We ran PBEsol on FrPbF₃ (space group R3c) and found that its mean electronic dielectric constant ε∞ is 3.162, its n∞ (orientational average) is 1.778 and its refractive index difference ne − no is -0.001.